When NbFeGe [P-62m] is calculated with r2SCAN+rVV10, the average volume per atom is 14.5 Å^3/atom.